Simulation summary

## Ba2PaAmO6 (space group R-3m)
DFT-HSE06 results
theoretical lowest direct bandgap: 3.26 eV

## K2PdF8 (space group C2/m)
DFT-HSE06 results
theoretical lowest direct bandgap: 0.21 eV

## EuTiSbO6 (space group P312)
DFT-HSE06 results
theoretical lowest direct bandgap: 3.20 eV

## NaSiON (space group Pca21)
DFT-HSE06 results
theoretical lowest direct bandgap: 5.64 eV
theoretical Eg (with SOC): 5.64 eV